First-principles data

* BLa<sub>2</sub>Pt<sub>5</sub> (I4mm): r²SCAN mean interband ε2 from 800 to 2500 nm 28
* IrSn<sub>3</sub>Sr (I4mm): r²SCAN mean interband ε2 from 800 to 2500 nm 36
* PdRhTa (I4mm): r²SCAN mean interband ε2 from 800 to 2500 nm 23
* Ca2Pd6SiP (Pmmn): r²SCAN mean interband ε2 from 800 to 2500 nm 26
* GaMo<sub>2</sub>Ti<sub>3</sub> (Cmmm): r²SCAN mean interband ε2 from 800 to 2500 nm 47
* La<sub>5</sub>MgSc<sub>2</sub> (I4mm): r²SCAN mean interband ε2 from 800 to 2500 nm 65
* MgHf2Ru5B2 (P4/mbm): r²SCAN mean interband ε2 from 800 to 2500 nm 38
* AuZn<sub>5</sub>Zr<sub>6</sub> (Immm): r²SCAN mean interband ε2 from 800 to 2500 nm 35